Calculated properties

When Cu2MgY2 [P4/mbm] is calculated with DFT (r2SCAN), the bulk modulus is 65 GPa. We ran r²SCAN+rVV10 on GdAs23Te12Se24 [Cm] and found that its bulk modulus is 26 GPa. When tetragonal Cr2B is calculated with DFT-PBEsol, the bulk modulus is 315 GPa. When Al10Co8Li5Na [P4mm] is calculated with DFT-PBEsol, the bulk modulus is 33 GPa. We ran DFT (r2SCAN) on Au4Li2Rb [P4/mmm] and found that its bulk modulus is 50 GPa. We ran r²SCAN+U+rVV10 on W2V2Ni6O17 [R32] and found that its bulk modulus is 89 GPa. We ran r²SCAN+rVV10 on CsHS4 [P1] and found that its bulk modulus is 13 GPa. We ran DFT-PBEsol on Ta3Ag [C2/m] and found that its bulk modulus is 178 GPa. When CsNb3O6 [R-3] is calculated with DFT (r2SCAN), the bulk modulus is 80 GPa. We ran r²SCAN+rVV10 on LaSr3AsTe2Se [R3m] and found that its bulk modulus is 45 GPa. We ran DFT (r2SCAN) on Cu3WAsSe3 [Pma2] and found that its bulk modulus is 42 GPa. We ran DFT (r2SCAN) on LaTaO4 [Pna21] and found that its bulk modulus is 154 GPa. We ran DFT (r2SCAN) on Ta2K4Se9 [P-1] and found that its bulk modulus is 13 GPa. When B1 PbS is calculated with r²SCAN+rVV10, the bulk modulus is 61 GPa. In the lab, PbS (Fm-3m) shows a bulk modulus of 62 GPa (298 K, adiabatic). We ran DFT (r2SCAN) on Al2GaN3 [I-4m2] and found that its bulk modulus is 206 GPa. When CaMgCdTe3 [Cc] is calculated with r²SCAN+rVV10, the bulk modulus is 35 GPa.